First-principles data

Q: What does HSE06 give for the calcium–lithium complex (Ca_{Ga}–Liᵢ) in GaN (gallium(III) nitride) (charge +1, spin 1/2, about Cs symmetry, nucleus: N with 4 Ga at 1.92 to 1.95 Å, 2.81 Å from the atom with the most spin, mean of 2 alike)?
A: The ¹⁴N principal hyperfine coupling constant (smallest in magnitude) is 0.97 MHz, the intermediate-magnitude principal value of the ¹⁴N hyperfine tensor is 0.98 MHz, the A(¹⁴N) principal value (largest in magnitude) is 11.3 MHz and the core-polarization contribution to the ¹⁴N isotropic hyperfine coupling constant is -3.37 MHz.

Task: estimate the HSE06 result for Li on Al's site next to interstitial H in wurtzite AlN (space group P63mc) (charge +1, spin 1, about Cs symmetry, nucleus: N with 3 Al at 1.85 to 1.86 Å and 1 Li at 1.90 Å, 3.37 Å from the atom with the most spin) (remark: the ground state is unsure).
Answer: ¹⁴N principal hyperfine coupling constant (smallest in magnitude) 0.08 MHz, intermediate-magnitude principal value of the ¹⁴N hyperfine tensor 1.24 MHz, A(¹⁴N) principal value (largest in magnitude) 3.68 MHz and core-polarization contribution to the ¹⁴N isotropic hyperfine coupling constant -1.49 MHz